{"compound": "cubic Cs2WBr6", "space_group": "Fm-3m", "method": "r²SCAN+U+rVV10", "nearest-neighbour bond length d(W–Br) [Å]": 2.56, "nearest-neighbour bond length d(Cs–Br) [Å]": 3.78}
{"compound": "triclinic TmWO4Cl", "space_group": "P-1", "method": "r2SCAN meta-GGA", "remark": "4f levels left out", "theoretical hydrostatic deformation potential of the lowest direct gap (dE/d ln V) [eV]": -1.05, "modulus of hydrostatic compression [GPa]": 69.5}